{"formula": "Au8WTcSb6F48", "sg": "P-1, #2", "xc": "r2SCAN+rVV10", "bulk modulus [GPa]": 24}
{"formula": "ordered BaGe1.5Si0.5", "sg": "P-3m1, #164", "xc": "r2SCAN+rVV10", "bulk modulus [GPa]": 51}
{"formula": "Sc4Zr5W2C8", "sg": "C2/m, #12", "xc": "DFT (r2SCAN)", "bulk modulus [GPa]": 126}
{"formula": "HfZr2N", "sg": "Cmc21", "xc": "DFT (r2SCAN)", "bulk modulus [GPa]": 139}